| crystal | system | theory | remark | result |
|---|---|---|---|---|
| a-SiO₂ with a surface OH coverage of 4.1 per nm² | reaction OH* + CF3C2H4SH → C3H4F3S* + H2O, 10 Pa gas pressure, 1.45 nm² cell | transition-state theory on HSE06-D3(BJ)//r2SCAN+rVV10 | r2SCAN+rVV10 missed its lab check on sticking probabilities; an unconfirmed saddle; one patch of a glass that a learned potential made; the slab has a lower form; with estimated vibrations | Arrhenius activation energy of the reaction from the adsorbed state at 250 °C 1.40 eV; log10 of the rate constant from the adsorbed state in s⁻¹ at 250 °C -1.5; log10 of the backward rate constant (s⁻¹) at 250 °C 9.3; log10 γ (γ = reaction probability per collision) at 250 °C -12.6 |
| a-Si₃N₄ surface bearing 4.3 NH₂ groups and 4.3 NH groups per nm² | reaction N-H* + MoO2(acac)2 → N-MoO2(acac)* + Hacac (MoO2(acac)2 = bis(acetylacetonato)dioxomolybdenum) at a full inhibitor layer of acetic acid (bound by AcOH + NH2* → C2H3O2* + NH3; 4.3 per nm²), less one molecule per cell,, 10 Pa gas pressure, 1.16 nm² cell | transition-state theory on rev-vdW-DF2//r2SCAN+rVV10 | not checked against measurements; crowded by its periodic images; its edge-sharing tetrahedra may be unusually reactive; one patch of a glass that a learned potential made; the slab has a lower form; with estimated vibrations | Arrhenius activation energy of the reaction from the adsorbed state at 250 °C 1.43 eV; log10 of the rate constant from the adsorbed state in s⁻¹ at 250 °C -3.1 |